Relaxed structures from a DFT study of these cases:
- H2O adsorbed on a full inhibitor layer of (dimethylamino)dimethyl(octyl)silane (bound by SiMe2(nOct)(NMe2) → SiC11H26N* + CH3*; 1.3 per nm²) on bare W(110)
- the reaction C11H26NSi* + H2O → C11H27NSi + OH* at a full inhibitor layer of (dimethylamino)dimethyl(octyl)silane (bound by SiMe2(nOct)(NMe2) → SiC11H26N* + CH3*; 1.3 per nm²) on bare W(110)
- the reaction C11H26NSi* + H2O → C11H27NOSi + H* at a full inhibitor layer of (dimethylamino)dimethyl(octyl)silane (bound by SiMe2(nOct)(NMe2) → SiC11H26N* + CH3*; 1.3 per nm²) on bare W(110)

They can include metastable forms and reference structures, such as a clean host or a free molecule. Learned potentials proposed many of the starting structures, and made any amorphous part.

A slab (C24H60N2OSi2W84), relaxed in r2SCAN+rVV10 with the first 42 atoms held:
173
Lattice="12.9382 0 0 -5.9863 11.47 0 0 0 30" pbc="T T F"
W 3.862 0.273 6
W 11.586 0.819 6
W 6.373 1.365 6
W 1.159 1.912 6
W 8.883 2.458 6
W 3.669 3.004 6
W -1.545 3.55 6
W 6.179 4.096 6
W 0.965 4.643 6
W 8.69 5.189 6
W 3.476 5.735 6
W -1.738 6.281 6
W 5.986 6.827 6
W 0.772 7.374 6
W 8.497 7.92 6
W 3.283 8.466 6
W -1.931 9.012 6
W 5.793 9.558 6
W 0.579 10.104 6
W -4.635 10.651 6
W 3.09 11.197 6
W 0 0 8.235
W 7.724 0.546 8.235
W 2.51 1.092 8.235
W 10.235 1.639 8.235
W 5.021 2.185 8.235
W -0.193 2.731 8.235
W 7.531 3.277 8.235
W 2.317 3.823 8.235
W 10.042 4.37 8.235
W 4.828 4.916 8.235
W -0.386 5.462 8.235
W 7.338 6.008 8.235
W 2.124 6.554 8.235
W -3.09 7.101 8.235
W 4.635 7.647 8.235
W -0.579 8.193 8.235
W 7.145 8.739 8.235
W 1.931 9.285 8.235
W -3.283 9.832 8.235
W 4.441 10.378 8.235
W -0.772 10.924 8.235
W 3.864 0.278 10.477
W 11.58 0.823 10.47
W 6.383 1.352 10.465
W 1.162 1.924 10.452
W 8.889 2.464 10.474
W 3.667 3.025 10.47
W -1.536 3.572 10.488
W 6.177 4.089 10.484
W 0.958 4.643 10.478
W 8.685 5.196 10.467
W 3.478 5.739 10.468
W -1.744 6.281 10.479
W 5.979 6.818 10.489
W 0.76 7.36 10.482
W 8.505 7.92 10.468
W 3.281 8.472 10.473
W -1.932 9.014 10.482
W 5.788 9.556 10.462
W 0.584 10.104 10.468
W -4.635 10.652 10.466
W 3.088 11.201 10.464
W 0.012 0.015 12.583
W 7.704 0.523 12.63
W 2.538 1.105 12.643
W 10.268 1.623 12.624
W 5.031 2.228 12.641
W 7.59 3.271 12.639
W 2.378 3.833 12.595
W 7.374 6.009 12.595
W 2.159 6.573 12.612
W 4.614 7.645 12.637
W -0.593 8.217 12.619
W 1.899 9.277 12.628
W -3.325 9.851 12.641
W -0.142 2.715 12.686
W 10.094 4.348 12.67
W -3.09 7.132 12.686
W 7.109 8.78 12.657
W 4.457 10.388 12.651
W -0.797 10.953 12.691
W 4.877 4.928 12.832
W -0.37 5.483 12.783
C 5.336 8.929 14.35
C -2.586 11.124 14.372
H 0.365 2.058 14.642
H 2.972 0.653 14.692
H 8.529 7.763 14.655
H 6.411 9.003 14.703
H 4.895 9.927 14.668
H 7.308 0.743 14.795
Si -1.362 4.051 14.834
H 7.465 5.438 14.841
H -1.527 11.159 14.753
Si 5.63 3.093 14.929
H 8.166 3.344 14.872
N -0.171 5.498 15.03
H 4.855 8.207 15.034
H -3.106 10.401 15.029
H 1.616 4.383 15.074
N 5.402 4.941 15.084
O -3.587 7.401 15.089
H 8.939 1.276 15.255
H 1.808 6.134 15.277
H -3.073 8.199 15.282
C -0.289 2.566 15.409
H 6.411 6.762 15.438
H -0.175 7.571 15.43
H -5.694 11.32 15.443
C 7.428 2.791 15.508
C 1.175 5.27 15.533
C 6.6 5.689 15.484
H 11.105 1.047 15.575
C 7.885 1.337 15.555
H -1.753 6.751 15.582
H 4.059 6.381 15.843
C -0.693 6.658 15.762
H 1.725 10.16 15.801
H 3.461 4.72 15.859
C 4.336 5.338 16.014
H 0.472 2.995 16.072
C 11.956 1.426 16.157
H 3.519 2.53 16.201
H 9.697 5.077 16.179
C 4.589 2.369 16.345
C 10.415 4.269 16.319
C -0.009 0.282 16.416
H 4.75 1.29 16.379
H 3.3 10.649 16.371
H 7.563 3.269 16.488
H 9.866 3.341 16.48
H 6.904 5.435 16.507
H 7.779 9.177 16.536
H 1.18 5.158 16.629
H 2.212 7.95 16.615
C 2.243 10.605 16.663
H -0.525 6.535 16.841
C 7.72 0.558 16.855
H 0.914 0.687 16.853
H 5.499 10.219 16.872
H 11.553 1.796 17.107
H 4.67 5.224 17.054
H 6.671 0.543 17.17
H -1.927 4.472 17.217
H 4.885 2.779 17.317
C 6.411 10.641 17.309
H 3.731 8.384 17.376
C 7.432 9.529 17.517
H 8.362 6.936 17.596
C 2.651 8.296 17.559
H 8.281 1.06 17.654
H 6.052 7.901 17.777
C 2.091 9.683 17.861
H -4.62 9.941 18.017
H 1.029 9.596 18.128
H 2.74 6.274 18.275
C 6.904 8.343 18.311
H 6.117 11.057 18.281
C 2.411 7.251 18.644
C 7.955 7.268 18.558
H 2.596 10.118 18.731
H 6.558 5.625 18.816
H 1.332 7.16 18.823
H 8.796 7.708 19.104
C 7.41 6.076 19.334
H 6.507 8.695 19.272
H 8.167 5.3 19.467
H 4.202 7.66 19.789
C 3.127 7.555 19.954
H 7.062 6.379 20.325
H 2.769 8.483 20.403
H 2.979 6.757 20.684

A slab (C24H60N2OSi2W84), relaxed in r2SCAN+rVV10 with the first 42 atoms held:
173
Lattice="12.9382 0 0 -5.9863 11.47 0 0 0 30" pbc="T T F"
W 3.862 0.273 6
W 11.586 0.819 6
W 6.373 1.365 6
W 1.159 1.912 6
W 8.883 2.458 6
W 3.669 3.004 6
W -1.545 3.55 6
W 6.179 4.096 6
W 0.965 4.643 6
W 8.69 5.189 6
W 3.476 5.735 6
W -1.738 6.281 6
W 5.986 6.827 6
W 0.772 7.374 6
W 8.497 7.92 6
W 3.283 8.466 6
W -1.931 9.012 6
W 5.793 9.558 6
W 0.579 10.104 6
W -4.635 10.651 6
W 3.09 11.197 6
W 0 0 8.235
W 7.724 0.546 8.235
W 2.51 1.092 8.235
W 10.235 1.639 8.235
W 5.021 2.185 8.235
W -0.193 2.731 8.235
W 7.531 3.277 8.235
W 2.317 3.823 8.235
W 10.042 4.37 8.235
W 4.828 4.916 8.235
W -0.386 5.462 8.235
W 7.338 6.008 8.235
W 2.124 6.554 8.235
W -3.09 7.101 8.235
W 4.635 7.647 8.235
W -0.579 8.193 8.235
W 7.145 8.739 8.235
W 1.931 9.285 8.235
W -3.283 9.832 8.235
W 4.441 10.378 8.235
W -0.772 10.924 8.235
W 3.864 0.278 10.475
W 11.581 0.823 10.469
W 6.387 1.354 10.467
W 1.163 1.923 10.455
W 8.889 2.469 10.48
W 3.666 3.024 10.47
W -1.533 3.569 10.483
W 6.176 4.087 10.485
W 0.959 4.643 10.474
W 8.681 5.196 10.463
W 3.478 5.738 10.47
W -1.745 6.278 10.478
W 5.975 6.819 10.487
W 0.759 7.36 10.481
W 8.504 7.922 10.462
W 3.282 8.471 10.474
W -1.931 9.014 10.478
W 5.789 9.557 10.465
W 0.586 10.104 10.465
W -4.635 10.653 10.47
W 3.087 11.203 10.466
W 0.016 0.022 12.591
W 7.707 0.521 12.629
W 10.271 1.621 12.622
W 5.029 2.221 12.638
W 2.376 3.828 12.595
W 7.361 6.002 12.58
W 2.161 6.57 12.613
W 4.614 7.64 12.643
W -0.592 8.217 12.615
W 1.904 9.274 12.624
W -3.327 9.839 12.639
W 2.539 1.099 12.651
W -0.152 2.729 12.669
W 7.592 3.277 12.665
W 10.105 4.345 12.688
W -3.094 7.14 12.673
W 7.109 8.776 12.657
W 4.46 10.384 12.651
W -0.797 10.952 12.68
W 4.874 4.924 12.84
W -0.364 5.493 12.776
C 5.348 8.929 14.353
C -2.563 11.084 14.359
H 2.977 0.579 14.732
H 0.297 2.203 14.652
H 8.501 7.566 14.712
H 6.422 8.992 14.709
H 4.913 9.925 14.68
H -1.507 11.104 14.749
H 8.255 3.344 14.826
H 7.223 0.727 14.891
Si 5.677 3.06 14.913
Si -1.476 4.152 14.898
H -3.067 10.287 14.944
H 7.364 5.427 14.969
N -0.213 5.572 15.009
O -3.571 7.186 15.002
H 4.861 8.196 15.022
H 8.908 1.226 15.079
H 1.525 4.385 15.12
N 5.342 4.878 15.119
H 9.229 6.225 15.07
H 1.777 6.13 15.313
H -1.622 7.127 15.343
H -5.723 11.394 15.336
C -0.393 2.656 15.422
C 7.911 1.34 15.529
C 7.497 2.807 15.459
H 6.274 6.729 15.529
H 0.077 7.603 15.459
H 11.069 1.05 15.558
C 1.108 5.292 15.558
C 6.486 5.661 15.59
C -0.648 6.807 15.683
H 3.385 4.527 15.783
H 3.907 6.215 15.882
C 4.22 5.176 16.016
H 3.04 10.502 15.985
C 11.914 1.455 16.133
H 0.349 3.074 16.113
H 3.658 2.303 16.243
H 1.337 10.191 16.171
C 0.034 0.373 16.322
C 4.742 2.228 16.346
H 4.996 1.166 16.358
H 7.626 3.302 16.431
H 7.875 9.214 16.396
C 10.511 4.38 16.539
H 0.964 0.866 16.632
H 9.912 5.287 16.635
H 6.741 5.413 16.631
H 9.851 3.523 16.686
H 1.076 5.196 16.656
H 3.188 8.208 16.715
C 2.204 10.626 16.687
H -0.679 6.662 16.772
C 7.945 0.646 16.888
H -2.765 8.561 16.938
H 5.713 10.252 17.028
H 11.519 1.769 17.106
H 4.51 5.023 17.063
H -3.48 10.99 17.123
H -1.051 10.333 17.238
H 5.037 2.648 17.314
C 6.658 10.733 17.31
H 7.01 0.807 17.437
H -1.7 4.385 17.36
H 1.598 7.962 17.4
C 7.762 9.677 17.386
H 8.748 1.085 17.496
C 2.601 8.336 17.635
C -3.813 10.213 17.819
H 5.232 7.501 17.926
C -2.739 9.131 17.872
C 2.504 9.828 17.945
H 7.458 8.873 18.068
C -1.34 9.698 18.081
H -0.592 8.907 18.165
H 6.497 11.171 18.304
H 3.441 10.19 18.383
H 3.031 6.431 18.532
C 3.225 7.489 18.74
H -2.978 8.417 18.669
H 1.724 9.996 18.697
H -3.899 10.702 18.799
C 4.728 7.704 18.875
H -1.286 10.308 18.987
H 4.965 8.733 19.153
H 5.165 7.049 19.632
H 2.729 7.706 19.693

A slab (C24H58N2Si2W84), relaxed in r2SCAN+rVV10 with the first 42 atoms held:
170
Lattice="12.9382 0 0 -5.9863 11.47 0 0 0 30" pbc="T T F"
W 3.862 0.273 6
W 11.586 0.819 6
W 6.373 1.365 6
W 1.159 1.912 6
W 8.883 2.458 6
W 3.669 3.004 6
W -1.545 3.55 6
W 6.179 4.096 6
W 0.965 4.643 6
W 8.69 5.189 6
W 3.476 5.735 6
W -1.738 6.281 6
W 5.986 6.827 6
W 0.772 7.374 6
W 8.497 7.92 6
W 3.283 8.466 6
W -1.931 9.012 6
W 5.793 9.558 6
W 0.579 10.104 6
W -4.635 10.651 6
W 3.09 11.197 6
W 0 0 8.235
W 7.724 0.546 8.235
W 2.51 1.092 8.235
W 10.235 1.639 8.235
W 5.021 2.185 8.235
W -0.193 2.731 8.235
W 7.531 3.277 8.235
W 2.317 3.823 8.235
W 10.042 4.37 8.235
W 4.828 4.916 8.235
W -0.386 5.462 8.235
W 7.338 6.008 8.235
W 2.124 6.554 8.235
W -3.09 7.101 8.235
W 4.635 7.647 8.235
W -0.579 8.193 8.235
W 7.145 8.739 8.235
W 1.931 9.285 8.235
W -3.283 9.832 8.235
W 4.441 10.378 8.235
W -0.772 10.924 8.235
W 3.863 0.278 10.476
W 11.583 0.823 10.475
W 6.386 1.356 10.469
W 1.162 1.921 10.456
W 8.89 2.465 10.479
W 3.666 3.024 10.469
W -1.534 3.566 10.482
W 6.175 4.088 10.487
W 0.96 4.641 10.476
W 8.67 5.186 10.461
W 3.477 5.74 10.47
W -1.746 6.278 10.472
W 5.979 6.818 10.492
W 0.761 7.359 10.48
W 8.505 7.921 10.464
W 3.284 8.473 10.473
W -1.927 9.025 10.474
W 5.793 9.556 10.469
W 0.586 10.102 10.465
W -4.632 10.651 10.473
W 3.088 11.204 10.465
W 0.022 0.014 12.596
W 7.713 0.52 12.616
W 2.546 1.098 12.644
W 10.265 1.623 12.632
W 5.031 2.223 12.638
W 2.375 3.834 12.596
W 7.388 6.008 12.607
W 2.149 6.572 12.614
W -3.086 7.117 12.612
W 4.614 7.644 12.636
W -0.598 8.221 12.613
W 1.9 9.276 12.625
W -0.149 2.729 12.684
W 7.58 3.263 12.691
W 10.078 4.35 12.669
W 7.132 8.768 12.668
W -3.314 9.824 12.653
W 4.461 10.391 12.654
W -0.786 10.952 12.685
W 4.875 4.94 12.826
W -0.394 5.503 12.774
C 5.348 8.943 14.346
C -2.549 11.095 14.363
H 0.432 2.21 14.619
H 2.987 0.596 14.718
H 8.308 3.39 14.734
H 6.4 8.988 14.741
H 4.902 9.927 14.689
Si -1.47 4.059 14.839
H -1.494 11.133 14.754
Si 5.705 3.145 14.885
N -0.426 5.623 15.011
H 7.334 5.598 15.022
H 4.824 8.189 14.964
H -3.048 10.31 14.967
N 5.306 4.946 15.087
H 7.226 0.826 15.211
H 8.899 1.304 15.335
H 1.446 4.725 15.255
H -2.185 6.782 15.255
H -0.664 7.702 15.311
H -5.567 11.433 15.255
C -0.269 2.658 15.384
C 7.526 2.963 15.427
H 1.43 6.475 15.486
H 6.16 6.826 15.548
H 11.207 1.057 15.616
C 6.411 5.768 15.598
C -1.149 6.757 15.602
H 3.338 4.514 15.68
C 0.873 5.547 15.673
H 2.642 10.507 15.669
C 7.905 1.518 15.751
H 3.773 6.223 15.766
C 4.135 5.206 15.937
H 0.463 3.145 16.039
C 12.088 1.456 16.138
H 2.867 8.202 16.08
H 3.696 2.306 16.153
H 8.078 9.255 16.171
C 0.201 0.36 16.266
C 4.776 2.293 16.308
H 7.67 3.608 16.301
H 9.65 4.961 16.349
H 5.089 1.249 16.372
C 10.412 4.184 16.413
H 1.22 8.639 16.457
H 1.145 0.809 16.604
H 9.917 3.234 16.609
H 6.632 5.514 16.644
H -1.144 6.69 16.699
C 2.616 10.229 16.73
H 0.763 5.417 16.76
C 2.254 8.751 16.806
H 5.867 10.2 16.853
H 4.389 5.085 16.998
H 8.743 6.979 16.979
H 11.754 1.774 17.133
H 3.629 10.406 17.113
H 0.617 10.897 17.095
C 7.878 1.149 17.238
C 7.91 9.615 17.197
C 6.805 10.665 17.179
H 4.999 2.769 17.268
H -1.867 4.404 17.262
H -4.085 10.088 17.503
C 1.627 11.132 17.458
H 8.832 1.43 17.701
H 7.105 1.731 17.749
H 6.654 7.991 17.831
H 4.478 7.533 17.926
C 8.69 7.339 18.014
H 2.015 7.075 18.124
C 7.625 8.424 18.099
H -3.265 7.776 18.228
C 2.407 8.097 18.178
H 6.624 11.035 18.198
H 1.629 10.914 18.531
C 3.851 8.051 18.657
H 7.445 5.735 18.78
H 4.27 9.05 18.793
H 9.173 5.386 18.853
H 1.785 8.617 18.914
C 8.429 6.177 18.963
H 7.525 8.763 19.138
H 3.946 7.523 19.609
H 8.442 6.513 20.002

A slab (C13H33NSiW84), relaxed in r2SCAN+rVV10 with the first 42 atoms held:
132
Lattice="12.9382 0 0 -5.9863 11.47 0 0 0 30" pbc="T T F"
W 3.862 0.273 6
W 11.586 0.819 6
W 6.373 1.365 6
W 1.159 1.912 6
W 8.883 2.458 6
W 3.669 3.004 6
W -1.545 3.55 6
W 6.179 4.096 6
W 0.965 4.643 6
W 8.69 5.189 6
W 3.476 5.735 6
W -1.738 6.281 6
W 5.986 6.827 6
W 0.772 7.374 6
W 8.497 7.92 6
W 3.283 8.466 6
W -1.931 9.012 6
W 5.793 9.558 6
W 0.579 10.104 6
W -4.635 10.651 6
W 3.09 11.197 6
W 0 0 8.235
W 7.724 0.546 8.235
W 2.51 1.092 8.235
W 10.235 1.639 8.235
W 5.021 2.185 8.235
W -0.193 2.731 8.235
W 7.531 3.277 8.235
W 2.317 3.823 8.235
W 10.042 4.37 8.235
W 4.828 4.916 8.235
W -0.386 5.462 8.235
W 7.338 6.008 8.235
W 2.124 6.554 8.235
W -3.09 7.101 8.235
W 4.635 7.647 8.235
W -0.579 8.193 8.235
W 7.145 8.739 8.235
W 1.931 9.285 8.235
W -3.283 9.832 8.235
W 4.441 10.378 8.235
W -0.772 10.924 8.235
W 3.867 0.276 10.475
W 11.584 0.82 10.476
W 6.386 1.356 10.468
W 1.16 1.922 10.46
W 8.884 2.461 10.473
W 3.664 3.02 10.472
W -1.546 3.558 10.47
W 6.174 4.087 10.486
W 0.964 4.646 10.473
W 8.676 5.182 10.478
W 3.476 5.737 10.472
W -1.738 6.284 10.472
W 5.98 6.815 10.492
W 0.768 7.373 10.473
W 8.502 7.925 10.466
W 3.287 8.471 10.475
W -1.928 9.019 10.477
W 5.796 9.559 10.476
W 0.588 10.101 10.468
W -4.631 10.655 10.48
W 3.091 11.203 10.462
W 0.023 0.052 12.623
W 7.72 0.529 12.615
W 10.274 1.626 12.621
W 5.033 2.218 12.638
W -0.174 2.734 12.634
W 2.338 3.824 12.614
W 10.066 4.365 12.618
W -0.388 5.464 12.635
W 7.354 6.004 12.623
W 2.119 6.565 12.63
W -3.077 7.117 12.643
W 4.598 7.631 12.632
W -0.594 8.181 12.632
W 1.901 9.278 12.616
W 4.471 10.394 12.649
W 2.536 1.105 12.673
W 7.567 3.28 12.703
W 7.137 8.797 12.689
W -3.296 9.837 12.66
W -0.777 10.949 12.671
W 4.86 4.94 12.83
H 8.134 7.348 13.726
C 5.337 8.959 14.337
C -2.515 11.089 14.362
H 8.294 3.447 14.718
H 4.865 9.902 14.73
H -1.456 11.117 14.742
H 3.02 0.571 14.751
H 6.361 8.978 14.791
Si 5.682 3.13 14.901
H 4.786 8.14 14.851
H -3.004 10.28 14.945
H 7.272 0.867 15.148
N 5.117 4.881 15.108
H 8.938 1.372 15.315
H 7.077 5.684 15.256
C 7.529 3.002 15.423
H 3.096 4.334 15.46
H 2.626 10.513 15.555
C 7.933 1.553 15.719
H 3.459 6.043 15.695
C 3.842 5.03 15.843
C 6.112 5.738 15.771
H 5.78 6.775 15.775
H 2.812 8.182 15.908
H 3.726 2.201 16.177
C 4.807 2.217 16.315
H 7.691 3.645 16.297
H 1.167 8.636 16.254
H 5.156 1.186 16.376
C 2.192 8.726 16.633
C 2.59 10.2 16.606
H 6.255 5.422 16.813
H 3.99 4.852 16.915
H 3.608 10.337 16.994
H 0.608 10.898 16.994
C 7.892 1.129 17.192
H 5.026 2.702 17.272
C 1.623 11.106 17.36
H 8.846 1.389 17.666
H 7.122 1.696 17.72
H 4.4 7.526 17.81
H 1.919 7.01 17.884
C 2.299 8.032 17.989
H 1.621 10.856 18.426
C 3.722 7.988 18.533
H 1.641 8.522 18.714
H 4.106 8.987 18.748
H 3.777 7.41 19.458

A molecule (C11H27NOSi), relaxed in r2SCAN+rVV10:
41
C11H27NOSi
Si 0.644 3.387 -0.314
C 0.885 3.64 1.515
H 0.141 4.349 1.884
H 0.771 2.718 2.09
H 1.87 4.056 1.734
C -0.936 -5.945 1.112
C -0.423 -4.716 0.375
C -1.156 -3.44 0.771
C -0.652 -2.202 0.042
C -1.385 -0.926 0.435
C -0.874 0.308 -0.296
C -1.601 1.588 0.101
C -1.116 2.827 -0.664
H -0.82 -5.83 2.192
H -0.401 -6.848 0.814
H -1.998 -6.106 0.911
H 0.648 -4.589 0.568
H -0.521 -4.865 -0.706
H -2.228 -3.564 0.577
H -1.06 -3.289 1.853
H 0.42 -2.077 0.239
H -0.746 -2.354 -1.04
H -1.289 -0.772 1.517
H -2.458 -1.048 0.241
H 0.2 0.421 -0.111
H -0.977 0.159 -1.378
H -1.483 1.748 1.179
H -2.675 1.446 -0.063
H -1.226 2.655 -1.742
H -1.777 3.675 -0.436
C 2.791 1.573 -0.095
N 1.85 2.322 -0.894
C 1.872 1.943 -2.291
H 2.587 0.492 -0.131
H 3.817 1.721 -0.455
H 2.754 1.887 0.947
H 1.18 2.559 -2.866
H 1.593 0.888 -2.431
H 2.872 2.083 -2.72
O 0.849 4.807 -1.145
H 0.058 5.321 -1.316

A slab (C24H60N2OSi2W84), relaxed in r2SCAN+rVV10 with the first 42 atoms held:
173
Lattice="12.9382 0 0 -5.9863 11.47 0 0 0 30" pbc="T T F"
W 3.862 0.273 6
W 11.586 0.819 6
W 6.373 1.365 6
W 1.159 1.912 6
W 8.883 2.458 6
W 3.669 3.004 6
W -1.545 3.55 6
W 6.179 4.096 6
W 0.965 4.643 6
W 8.69 5.189 6
W 3.476 5.735 6
W -1.738 6.281 6
W 5.986 6.827 6
W 0.772 7.374 6
W 8.497 7.92 6
W 3.283 8.466 6
W -1.931 9.012 6
W 5.793 9.558 6
W 0.579 10.104 6
W -4.635 10.651 6
W 3.09 11.197 6
W 0 0 8.235
W 7.724 0.546 8.235
W 2.51 1.092 8.235
W 10.235 1.639 8.235
W 5.021 2.185 8.235
W -0.193 2.731 8.235
W 7.531 3.277 8.235
W 2.317 3.823 8.235
W 10.042 4.37 8.235
W 4.828 4.916 8.235
W -0.386 5.462 8.235
W 7.338 6.008 8.235
W 2.124 6.554 8.235
W -3.09 7.101 8.235
W 4.635 7.647 8.235
W -0.579 8.193 8.235
W 7.145 8.739 8.235
W 1.931 9.285 8.235
W -3.283 9.832 8.235
W 4.441 10.378 8.235
W -0.772 10.924 8.235
W 8.674 5.192 10.446
W 3.869 0.287 10.484
W 11.585 0.82 10.472
W 6.379 1.349 10.455
W 1.163 1.924 10.46
W 8.883 2.453 10.472
W 3.67 3.025 10.483
W -1.534 3.566 10.482
W 6.17 4.085 10.48
W 0.958 4.64 10.485
W 3.474 5.739 10.473
W -1.742 6.277 10.477
W 5.978 6.813 10.492
W 0.761 7.359 10.482
W 8.505 7.916 10.461
W 3.286 8.474 10.471
W -1.924 9.024 10.468
W 5.797 9.553 10.463
W 0.592 10.114 10.472
W -4.629 10.652 10.468
W 3.089 11.204 10.466
W 0.022 0.023 12.589
W 2.545 1.105 12.64
W 10.265 1.622 12.625
W 7.571 3.262 12.6
W 2.356 3.843 12.615
W 7.39 5.991 12.607
W 2.137 6.575 12.617
W -3.083 7.115 12.611
W 4.622 7.651 12.637
W -0.598 8.226 12.614
W 1.911 9.27 12.611
W -3.317 9.814 12.638
W 7.717 0.538 12.686
W 5.041 2.248 12.701
W -0.162 2.739 12.691
W 10.05 4.346 12.652
W 7.134 8.761 12.659
W 4.475 10.38 12.661
W -0.791 10.965 12.685
W 4.855 4.94 12.835
W -0.42 5.506 12.802
C 5.394 8.931 14.337
C -2.578 11.063 14.348
H 4.961 9.947 14.643
H 2.93 0.544 14.706
H 0.353 2.234 14.673
H 6.466 9.007 14.689
Si -1.562 4.043 14.843
H -1.531 11.11 14.753
H 2.887 11.424 14.849
H -3.076 10.257 14.928
O 8.025 0.435 14.962
H 7.295 4.88 15.03
H 4.922 8.24 15.048
Si 4.992 3.147 15.111
N 5.173 5.018 15.086
N -0.574 5.628 15.062
H 6.65 6.53 15.219
H -2.373 6.745 15.198
H 1.394 11.236 15.245
H -5.676 11.447 15.268
C -0.365 2.668 15.428
H 1.326 4.819 15.397
H -0.88 7.693 15.406
H 2.493 3.212 15.485
C 6.508 5.479 15.506
H 11.099 1.075 15.611
H 3.189 5.448 15.644
H 1.208 6.567 15.631
C -1.366 6.731 15.626
C 0.695 5.61 15.788
C 4.196 5.705 15.943
H 4.306 6.787 15.851
H 5.713 0.545 16.074
H 7.265 2.597 16.059
C 3.362 2.875 16.054
H 0.344 3.156 16.107
C 11.973 1.46 16.155
H 3.221 1.803 16.208
H 9.405 4.884 16.173
H 8.016 9.303 16.167
C 0.078 0.357 16.283
H 9.607 3.138 16.318
C 10.142 4.09 16.285
C 6.243 2.591 16.448
H 1.018 0.799 16.64
H 6.633 5.399 16.592
H -1.453 6.623 16.716
H 0.744 10.087 16.828
H 5.736 10.187 16.831
C 5.894 1.188 16.947
H 0.54 5.467 16.869
H 3.352 3.345 17.044
H 4.354 5.436 16.996
H 8.731 6.988 16.98
H 11.621 1.767 17.147
H 10.671 4.225 17.237
C 7.784 9.609 17.197
C 6.67 10.65 17.174
H 6.21 3.3 17.287
H 1.937 8.015 17.328
H 7.94 0.728 17.452
H 4.939 1.206 17.482
H 6.55 7.906 17.636
H -4.237 10.076 17.58
C 6.938 0.508 17.832
C 0.743 10.468 17.862
C 8.585 7.338 18.009
C 7.466 8.371 18.021
H 4.37 7.738 18.078
H -0.26 10.238 18.244
H 6.475 11.005 18.195
H -3.412 7.819 18.3
C 1.692 8.19 18.385
H 2.782 10.051 18.379
H 0.652 7.866 18.511
H 7.362 5.672 18.676
C 1.785 9.689 18.653
H 6.896 0.917 18.848
H 9.091 5.401 18.869
C 8.308 6.158 18.931
H 2.465 6.277 18.974
C 4.073 7.698 19.129
H 7.244 8.662 19.056
C 2.601 7.327 19.255
H 4.719 6.973 19.628
H 4.284 8.678 19.561
H 1.668 9.888 19.725
H 8.235 6.486 19.971
H 2.288 7.407 20.302
